Calculated properties

## Ga<sub>6</sub>PAs<sub>2</sub>Sb<sub>3</sub> (space group Cm), P<sub>Sb</sub><sup>×</sup> (site 1 of 3), relative to the pure elements, supercell of 36 atoms
BEEF-vdW results
remark: doubtful: it includes the strain energy of another functional's geometry
formation energy: -0.7 eV

## Ag2BiInS4 (space group Pmn21)
DFT-PBEsol results
remark: doubtful: it relaxed to a cell whose proportions differ from the given one's by over 8%
shear modulus (Hill average): 7.09 GPa
Young's modulus (Hill average): 20.36 GPa
Poisson's ratio (Hill average): 0.435

## (1 1 0) Mn<sub>2</sub>Zn<sub>5</sub> surface (space group C2/c), t<sub>film</sub> = 8.6 Å
DFT-r2SCAN results
remark: not the ground state
calculated band gap: 0.0 eV

## Mg<sub>3</sub>Zn<sub>5</sub>S<sub>5</sub>Te<sub>3</sub> (space group P3m1), Sb<sub>S</sub> (site 5 of 5), 1 out of 15
rVV10 results
remark: doubtful: the moment doesn't fit the electron count, so bands are partly filled on this k-mesh
net spin moment of the cell: 0.688 μB
largest spin moment on one atom: 0.114 μB

## (0 1 0) MnCo<sub>3</sub>Ga<sub>2</sub> surface (space group Cmmm), t<sub>film</sub> = 11.9 Å
DFT-HSE06 results
remark: doubtful: the cells may be in different spin or electronic states, so their differences needn't come from the stated change
density of states within about 0.2 eV of the Fermi level: 0.237 states/eV per atom
spin polarisation near the Fermi level: 10.20 %

## MgCu<sub>2</sub>Se<sub>2</sub>, (11-20)-oriented film, around 8 Å in thickness, indices relative to the ordered structure's axes, outermost Se exchanged for Te
DFT-r2SCAN results
ionization energy: 4.6 eV

## (11-20) CaGeO<sub>3</sub> surface (space group R-3), t<sub>film</sub> = 7.7 Å
DFT-r2SCAN results
mean distance to the nearest neighbour: 1.925 Å
distance between the film's outermost nuclei: 7.186 Å
shortest distance between two atoms: 1.750 Å

## PtV<sub>2</sub>S<sub>6</sub> (space group C2/m)
MGGAC results
density of states within about 0.2 eV of the Fermi level: 0.163 states/eV per atom